Simulation summary

HSE gives a (0001) film of Au8AgZn6 (about 11 Å thick (on the ordered crystal's own axes), with Ni for the outermost Au) a calculated electronic band gap of 0.0 eV.